{"compound": "Al2GeSe", "space_group": "I-42d", "method": "SevenNet-0 (machine-learned potential)", "compression modulus [GPa]": 48}
{"compound": "GaKPbS₄", "space_group": "I4̄", "method": "SevenNet-l3i5 (machine-learned potential)", "compression modulus [GPa]": 17}
{"compound": "Hg2SiS4", "space_group": "I-42m", "method": "vdW-DF2", "compression modulus [GPa]": 39}
{"compound": "AsO₈SbSc₂", "space_group": "Cmmm", "method": "DFT (PBEsol)", "compression modulus [GPa]": 192}
{"compound": "Al₆Rh₅Ru", "space_group": "Cmmm", "method": "PET-OMat-S (machine-learned potential)", "compression modulus [GPa]": 193}
{"compound": "GaLa₂Te", "space_group": "R3̄m", "method": "SevenNet-l3i5 (machine-learned potential)", "remark": "doubtful: it relaxed to a cell whose proportions differ from the given one's by over 8%", "compression modulus [GPa]": 45}
{"compound": "CsCl-type RuV", "method": "BEEF-vdW", "compression modulus [GPa]": 246}
{"compound": "AuGa", "space_group": "P2₁/m", "system": "with the lattice vectors of AuAl", "method": "PET-MAD-S 1.6 (machine-learned potential)", "remark": "doubtful: it relaxed to a cell whose proportions differ from the given one's by over 8%", "compression modulus [GPa]": 101}